TmPS in Pnma; DFT-r2SCAN; average on-site force constant of Tm 139 N/m; average on-site force constant of P 152 N/m; average on-site force constant of S 136 N/m
TiAlY3S7 in P63; DFT-r2SCAN; average on-site force constant of Y 107 N/m; average on-site force constant of Al 217 N/m; average on-site force constant of Ti 152 N/m; average on-site force constant of S 126 N/m
clinopyroxene MgGeO3 in C2/c; DFT-r2SCAN; average on-site force constant of Mg 168 N/m; average on-site force constant of Ge 584 N/m; average on-site force constant of O 274 N/m
RuY3O7 in Amm2; DFT-r2SCAN; average on-site force constant of Y 205 N/m; average on-site force constant of Ru 571 N/m; average on-site force constant of O 189 N/m